First-principles data

PBE0-D3(BJ)//ωB97X-D3(BJ) predicts that the gas-phase dissociative ionization e⁻ + SO2Br2 → SOBr2⁺ + O + 2 e⁻ (remark: not checked against measurements) has a thermodynamic energy threshold E$_{thr}$ at 0 K of 14.05 eV.